SnGeSi2O8 in Pmmm by PBEsol -> CBM effective mass 0.30 m_0